Calculated properties

Q: What does r²SCAN+rVV10 give for SbAs2 (space group C2/m)?
A: The elastic constant C11 is 65.2 GPa, the elastic constant C12 is 48.1 GPa, the elastic constant C13 is 26.5 GPa, the elastic constant C22 is 115 GPa, the elastic constant C23 is 17.6 GPa and the elastic constant C33 is 75.3 GPa.

Q: What does DFT (r2SCAN) give for Ag2 Ca2 In1 (space group C2/c)?
A: The elastic constant C46 is 2.6 GPa.

Task: estimate the DFT (r2SCAN) result for Co2 Sb2 Y1 (space group I4/mmm).
Answer: rigidity modulus 41.4 GPa, tensile modulus 110 GPa, Poisson's ratio σ 0.33, crystallographic density Dx 7.76 g/cm^3, bulk modulus −V(∂P/∂V) 107 GPa and AU 0.02

Q: What does DFT (r2SCAN) give for Bi1 Ca2 O6 Rh1 (space group P2₁/c)?
A: The mean Bader atomic volume of calcium is 11.4 Å3, the mean Bader atomic volume of bismuth is 13.1 Å3, the mean Bader atomic volume of rhodium is 11.7 Å3 and the mean Bader atomic volume of oxygen is 12.9 Å3.

Q: What does DFT (r2SCAN) give for Y2Ni5B4 (space group C2/m)?
A: The width of the hyperbolic frequency range is 0.00 eV and the mean imaginary dielectric constant ε₂ due to interband transitions at wavelengths of 800 to 2500 nm is 34.

Task: estimate the r²SCAN+rVV10 result for Cs3 Cu2 K1 P2 (space group Pm).
Answer: first-neighbor distance r(Cu–P) 2.22 angstrom, first-neighbor distance r(K–P) 3.45 angstrom, first-neighbor distance r(Cs–P) 3.52 angstrom and first-neighbor distance r(Cs–Cu) 3.53 angstrom

Q: What does r²SCAN+rVV10 give for Ge1 Sn1 Te2 (space group R3̄m)?
A: The electron occupation of the 5s subshell per tin atom is 1.9, the occupied Sn 5s band center relative to the valence band maximum is -6.65 eV, the electron occupation of the 5p subshell per tin atom is 2.0, the electron occupation of the 4s subshell per germanium atom is 1.9, the occupied Ge 4s band center relative to the valence band maximum is -7.82 eV and the electron occupation of the 4p subshell per germanium atom is 2.1.

Task: estimate the DFT (r2SCAN) result for α-MoSi₂ (space group I4/mmm).
Answer: mean imaginary dielectric constant ε₂ due to interband transitions at wavelengths of 800 to 2500 nm 4.1